DFT results

Cs2PtC2 (space group P-3m1, no. 164) by DFT-LDA -> hole effective mass mh* harmonically averaged over directions 0.351 m0
BiI3, atomically thin sheet by DFT-LDA -> hole effective mass mh* harmonically averaged over directions 1.431 m0